First-principles data

| compound | system | method | remark | d_min(As_ads-Pd_surf) [Å] |
|---|---|---|---|---|
| AsH3(ads) on clean Pd(111) | intact molecule, surface coverage 0.95 nm^-2 | rev-vdW-DF2 | at best metastable, as a reacted form is lower in r2SCAN+rVV10 | 2.59 |